Q: What does r²SCAN+rVV10 give for a shorted capacitor of wurtzite GaN (0001) between N-ended ZrN(111) electrodes (8 cation planes thick, rock-salt ZrN strained to fit the film, abrupt single-domain model, at the interface that the polarization points away from) (remark: not checked against measurements)?
A: The areal density of contacts from the film's N to the electrode's N is 11.4 per nm², the shortest length of contacts from the film's N to the electrode's N is 1.50 Å and the mean length of contacts from the film's N to the electrode's N is 1.50 Å.